Calculated properties

| crystal | system | method | remark | result |
|---|---|---|---|---|
| bare Pt(110) following chlorine adsorption, 9.2 × 10¹⁴ cm⁻² Cl added | reaction Cl(g) → Cl(surface), 0.87 nm² supercell | r2SCAN+rVV10 | this method missed its lab check; its electronic state is in doubt; r2SCAN+rVV10's magnetism here may be an artefact | mean ΔE_rxn from zero up to this coverage -3.04 eV |
| initially bare m-HfO2(-111) at an oxygen replacement density of 6.9 nm⁻², with 2 Br taking the place of each O | reaction O(surface) + 2 HBr(g) → 2 Br(surface) + H2O(g), 1.31 nm² supercell | RPBE//r2SCAN+rVV10 | not checked against measurements; a rebuilt layer, which a real surface needn't reach | mean ΔE_rxn from zero up to this coverage -0.01 eV; coverage-averaged reaction energy, 5.3 nm⁻² → this coverage 0.67 eV |
| hydroxylated monoclinic ZrO2(-111), with 4.5 bridging OH per nm², after replacing 4.5 OH per nm² by Br | reaction OH(surface) + 1/2 Br2(g) → Br(surface) + 1/2 O2(g) + 1/2 H2(g), 1.33 nm² supercell | r2SCAN+rVV10 | not checked against measurements | mean ΔE_rxn from zero up to this coverage 1.58 eV |
| initially bare GaN(10-10) surface at HF coverage of 1.0 nm⁻² | reaction HF(g) → HF(surface, split or whole), 0.99 nm² supercell | RPBE//r2SCAN+rVV10 | not checked against measurements | mean ΔE_rxn from zero up to this coverage -2.26 eV |
| bare Ni(111) following chlorine adsorption, 4.8 × 10¹⁴ cm⁻² Cl added | reaction 1/2 Cl2(g) → Cl(surface), 0.62 nm² supercell | RPBE//r2SCAN+rVV10 | r2SCAN+rVV10 missed its lab check; its electronic state is in doubt | mean ΔE_rxn from zero up to this coverage -1.70 eV; coverage-averaged reaction energy, 1.6 nm⁻² → this coverage -1.69 eV |
| α-cristobalite SiO2(101) with 4.9 single silanols per nm², after replacing 0.6 OH per nm² by F | reaction OH(surface) + HF(g) → F(surface) + H2O(g), 1.63 nm² cell | HSE06//r2SCAN+rVV10 | not checked against measurements | mean ΔE_rxn from zero up to this coverage -0.39 eV |
| initially bare Al(111), after adsorbing 14.5 O per nm² | reaction O(g) → O(surface), 0.83 nm² cell | RPBE//r2SCAN+rVV10 | r2SCAN+rVV10 missed its lab check | mean ΔE_rxn from zero up to this coverage -7.15 eV |
| rearranged OH-terminated amorphous InGaZnO4 with 3.4 OH/nm² replaced by F | reaction OH(surface) + HF(g) → F(surface) + H2O(g), 1.16 nm² supercell | HSE06//r2SCAN+rVV10 | not checked against measurements; one patch of a glass that a learned potential made | mean ΔE_rxn from zero up to this coverage -0.28 eV; coverage-averaged reaction energy, 1.7 nm⁻² → this coverage -0.14 eV |
| hydroxylated bixbyite Y2O3(111), with 3.1 bridging OH per nm², after adsorbing 2.1 HF per nm² | reaction HF(g) → HF(surface, split or whole), 1.94 nm² cell | RPBE//r2SCAN+rVV10 | not checked against measurements | mean ΔE_rxn from zero up to this coverage -1.61 eV; coverage-averaged reaction energy, 1.0 nm⁻² → this coverage -1.52 eV |
| w-ZnO(10-10) (wurtzite) following HCl adsorption on the clean surface to θ = 1.5 nm⁻² | reaction HCl(g) → HCl(surface, split or whole), 1.34 nm² supercell | RPA@PBEsol//r2SCAN+rVV10 | not checked against measurements | mean ΔE_rxn from zero up to this coverage -2.19 eV |
| initially bare Cu(100), after adsorbing 7.9 N per nm² | reaction 1/2 N2(g) → N(surface), 1.01 nm² cell | RPBE//r2SCAN+rVV10 | r2SCAN+rVV10 missed its lab check | mean ΔE_rxn from zero up to this coverage 0.91 eV; coverage-averaged reaction energy, 3.9 nm⁻² → this coverage 0.98 eV |
| bare Mo(100) following nitrogen adsorption, 1.3 × 10¹⁴ cm⁻² N added | reaction NH3(g) → N(surface) + 3/2 H2(g), 0.79 nm² supercell | r2SCAN+rVV10 | this method missed its lab check; r2SCAN+rVV10's magnetism here may be an artefact | mean ΔE_rxn from zero up to this coverage -1.49 eV |
| initially bare Ge(100), with buckled dimers (p(2×2)), after adsorbing 1.6 O per nm² | reaction H2O(g) → O(surface) + H2(g), 1.28 nm² cell | HSE06//r2SCAN+rVV10 | r2SCAN+rVV10 missed its lab check on metals; a rebuilt layer, which a real surface needn't reach | mean ΔE_rxn from zero up to this coverage 0.26 eV |
| Si0.5Ge0.5(100)-(2×1) with one H per dimer atom, at an adsorbed HF amount of 4.9 nm⁻² | reaction HF(g) → HF(surface, split or whole), 1.23 nm² supercell | HSE06//r2SCAN+rVV10 | r2SCAN+rVV10 missed its lab check on metals; a rebuilt layer, which a real surface needn't reach; one random arrangement of the alloy | mean ΔE_rxn from zero up to this coverage -1.06 eV; coverage-averaged reaction energy, 3.3 nm⁻² → this coverage -1.06 eV |
| β-Si3N4(0001) with 6.0 F and 6.0 NH per nm², after replacing 2.0 N per nm² by 3 F each | reaction N(surface) + 3 HF(g) → 3 F(surface) + NH3(g), 1.50 nm² cell | HSE06//r2SCAN+rVV10 | not checked against measurements; a rebuilt layer, which a real surface needn't reach | mean ΔE_rxn from zero up to this coverage -2.26 eV; coverage-averaged reaction energy, 1.3 nm⁻² → this coverage -2.95 eV |
| bare Ag(100) following chlorine adsorption, 0.8 × 10¹⁴ cm⁻² Cl added | reaction HCl(g) → Cl(surface) + 1/2 H2(g), 1.33 nm² supercell | rev-vdW-DF2//r2SCAN+rVV10 | r2SCAN+rVV10 missed its lab check | mean ΔE_rxn from zero up to this coverage -0.92 eV |
| hydroxylated (0001) face of hexagonal-phase La2O3 in a rearranged configuration with OH, after adsorbing 1.7 molecules of HF per square nanometer | reaction HF(g) → HF(surface, split or whole), 1.20 nm² supercell | RPBE//r2SCAN+rVV10 | not checked against measurements; a rebuilt layer, which a real surface needn't reach | mean ΔE_rxn from zero up to this coverage -1.36 eV; coverage-averaged reaction energy, 0.8 nm⁻² → this coverage -1.32 eV |
| pristine rutile SnO2(110) after substitution of 2 Cl for each of 1.6 O/nm² | reaction O(surface) + Cl2(g) → 2 Cl(surface) + 1/2 O2(g), 1.29 nm² supercell | RPBE//r2SCAN+rVV10 | not checked against measurements; sensitive to the slab's thickness | mean ΔE_rxn from zero up to this coverage -0.78 eV |
| otherwise bare In2O3(111) slab in the bixbyite structure carrying 1.7 adsorbed HBr per nm² | reaction HBr(g) → HBr(surface, split or whole), 1.78 nm² supercell | r2SCAN+rVV10 | not checked against measurements | mean ΔE_rxn from zero up to this coverage -2.91 eV; coverage-averaged reaction energy, 0.6 nm⁻² → this coverage -2.83 eV |
| bare Ir(100) following hydrogen adsorption, 3.4 × 10¹⁴ cm⁻² H added | reaction 1/2 H2(g) → H(surface), 1.18 nm² supercell | r2SCAN+rVV10 | this method missed its lab check | mean ΔE_rxn from zero up to this coverage -0.82 eV; coverage-averaged reaction energy, 0.9 nm⁻² → this coverage -0.83 eV |
| initially bare anatase TiO2(101), after adsorbing 2.6 HCl per nm² | reaction HCl(g) → HCl(surface, split or whole), 1.16 nm² cell | rev-vdW-DF2//r2SCAN+rVV10 | not checked against measurements | mean ΔE_rxn from zero up to this coverage -1.01 eV; coverage-averaged reaction energy, 1.7 nm⁻² → this coverage -1.06 eV |
| MoS2 monolayer with Cl on 5.7 S sites per nm² | reaction S(surface) + 1/2 Cl2(g) → Cl(surface) + 1/2 S2(g), 1.40 nm² supercell | rev-vdW-DF2//r2SCAN+rVV10 | not checked against measurements; a rebuilt layer, which a real surface needn't reach | mean ΔE_rxn from zero up to this coverage 1.52 eV |
| initially bare AlN(10-10) surface at HCl coverage of 3.2 nm⁻² | reaction HCl(g) → HCl(surface, split or whole), 0.93 nm² supercell | r2SCAN+rVV10 | not checked against measurements | mean ΔE_rxn from zero up to this coverage -3.55 eV; coverage-averaged reaction energy, 2.2 nm⁻² → this coverage -3.24 eV |
| bare Ru(0001) following chlorine adsorption, 7.9 × 10¹⁴ cm⁻² Cl added | reaction Cl(g) → Cl(surface), 0.76 nm² supercell | r2SCAN+rVV10 | this method missed its lab check | mean ΔE_rxn from zero up to this coverage -3.79 eV |
| Br adsorbed on clean TiN(100), coverage 8.4 nm⁻² | reaction Br(g) → Br(surface), 0.71 nm² supercell | r2SCAN+rVV10 | not checked against measurements | mean ΔE_rxn from zero up to this coverage -3.06 eV |
| (100) face of cubic TaN carrying 7.8 adsorbed chlorine atoms per nm², with no adsorbates beforehand | reaction 1/2 Cl2(g) → Cl(surface), 0.77 nm² supercell | RPBE//r2SCAN+rVV10 | not checked against measurements; r2SCAN+rVV10's magnetism here may be an artefact; the starting surface has a lower form | mean ΔE_rxn from zero up to this coverage -2.08 eV; coverage-averaged reaction energy, 5.2 nm⁻² → this coverage -1.59 eV |
| Si(100)-(2×1), with one Cl on each dimer atom, after replacing 5.1 Cl per nm² by F | reaction Cl(surface) + 1/2 F2(g) → F(surface) + 1/2 Cl2(g), 1.18 nm² cell | r2SCAN+rVV10 | this method missed its lab check on metals | mean ΔE_rxn from zero up to this coverage -2.02 eV |
| initially bare NiSi(010), in the setting Pnma, whose b is the shortest axis, after adsorbing 7.1 Cl per nm² | reaction Cl(g) → Cl(surface), 1.13 nm² cell | RPBE//r2SCAN+rVV10 | not checked against measurements; a rebuilt layer, which a real surface needn't reach; the starting surface has a lower form | mean ΔE_rxn from zero up to this coverage -2.90 eV |
| initially bare CoSi2(111), ending in a Si-Co-Si trilayer, after adsorbing 24.6 H per nm² | reaction 1/2 H2(g) → H(surface), 1.10 nm² cell | RPBE//r2SCAN+rVV10 | not checked against measurements; a rebuilt layer, which a real surface needn't reach | mean ΔE_rxn from zero up to this coverage 0.07 eV; coverage-averaged reaction energy, 16.4 nm⁻² → this coverage 0.45 eV |
| (0001)-oriented α-Al2O3 with 5.1 HBr/nm² adsorbed on a previously adsorbate-free surface | reaction HBr(g) → HBr(surface, split or whole), 1.37 nm² supercell | r2SCAN+rVV10 | not checked against measurements | mean ΔE_rxn from zero up to this coverage -2.11 eV; coverage-averaged reaction energy, 2.9 nm⁻² → this coverage -1.99 eV |
| N adsorbed on clean NiAl(110), coverage 13.0 nm⁻² | reaction 1/2 N2(g) → N(surface), 0.92 nm² supercell | r2SCAN+rVV10 | this method missed its lab check; a rebuilt layer, which a real surface needn't reach | mean ΔE_rxn from zero up to this coverage -0.65 eV; coverage-averaged reaction energy, 8.7 nm⁻² → this coverage -1.09 eV |
| 4H-SiC(0001) surface with one OH on every topmost Si atom, after substitution of F for 6.1 OH per nm² | reaction OH(surface) + 1/2 F2(g) → F(surface) + 1/2 O2(g) + 1/2 H2(g), 0.98 nm² supercell | r2SCAN+rVV10 | this method missed its lab check on metals; on the hexagonally stacked one of this polytype's two terraces; the starting surface has a lower form | mean ΔE_rxn from zero up to this coverage -0.57 eV |